Calculated properties

| Compound | Space group | Case | Functional | Computed E_gap [eV] |
|---|---|---|---|---|
| YInN2 | C2/m | C2/m order | DFT (PBE) | 0.61 |